formula; space group; case; functional; remark; surface energy σ [J/m2]; measured
Y3CBi(101) slab; P4/mbm, No. 127; 7.9 Å film; SG4; doubtful: it includes the strain energy of another functional's geometry; 1.28; -
Sc5IrNi4(110) slab; P4/mmm, No. 123; 8.8 Å film; r2SCAN+rVV10; -; 1.73; -
CaPd2Sb(100) slab; Pnma, No. 62; 11.3 Å film; PET-OMat-S (machine-learned potential); -; 0.91; -
Al3B2As5; R3m; (11-20) surface, 7.5 Å film; rev-vdW-DF2; doubtful: it includes the strain energy of another functional's geometry; 0.70; -
Ca4PBr5; C2/m; (010) surface, 8.3 Å film; PBEsol; -; 0.52; -
CdSiN2(010) slab; Pna2_1, No. 33; 13.3 Å film; HISS; doubtful: it includes the strain energy of another functional's geometry; 1.96; -
Si2CGe; Fmm2; (110) surface, 13.0 Å film; LDA; doubtful: it includes the strain energy of another functional's geometry; 1.18; -
Mg7In2Ga2(100) slab; C2/m, No. 12; 6.8 Å film; r2SCAN; doubtful: it includes the strain energy of another functional's geometry; 0.72; -
VNbO4(010) slab; Pbcn, No. 60; 5.7 Å film; WC; doubtful: it includes the strain energy of another functional's geometry; 1.17; -
MnFe3Co(100) slab; Imm2, No. 44; 4.8 Å film; PBEsol; doubtful: the cells may differ in a second way, such as a distortion that only some of them made, so their differences needn't come from the stated change; 3.22; -
ScZr2Ni2; P4/mbm; (100) surface, 14.5 Å film; PBEsol; -; 1.86; -
Ti4GeSi; P4/mcc; (101) surface, 9.6 Å film; HSE06; doubtful: it includes the strain energy of another functional's geometry; 2.18; -
RbAg2Cl3(010) slab; Immm, No. 71; 8.2 Å film; r2SCAN+D3(BJ); -; 0.31; -
WCr2(10-10) slab; P6_3/mmc, No. 194; 4.1 Å film; PET-OMat-S (machine-learned potential); -; 3.30; -
Sc3Co2Pd; P4/mmm; (110) surface, 8.9 Å film; r2SCAN; -; 1.72; -
Mg6AuGa(100) slab; I4/mmm, No. 139; 12.3 Å film; r2SCAN; -; 0.67; -
half-Heusler ZrNiGe(110) slab; F-43m, No. 216; 6.2 Å film; r2SCAN+rVV10; -; 2.50; -
Ag3AsS4 (silver thioarsenate); I-42m, No. 121; (100) face, 11.3 Å film; PET-OMat-S+D3(BJ) (machine-learned potential); -; 0.53; -
RbHS; R3m; (11-20) surface, 12.9 Å film; r2SCAN+D3(BJ); -; 0.28; -
hexagonal close-packed tin(0001) slab; -; 5.3 Å film; PET-MAD-S 1.6 (machine-learned potential); -; 0.23; Sn (I41/amd): mean surface energy 0.69 J/m²
InGeTe2; R-3m; (11-20) surface, 4.3 Å film; PET-OMat-S (machine-learned potential); -; 0.15; -
PtAg5(10-10) slab; P-62m, No. 189; 17.0 Å film; r2SCAN; -; 1.06; -
Zn2In3(100) slab; P4/mbm, No. 127; 7.2 Å film; r2SCAN; -; 0.43; -
K2CN2 (potassium carbodiimide); C2/m, No. 12; (100) face, 8.1 Å film; PET-MAD-S 1.6 (machine-learned potential); -; 0.54; -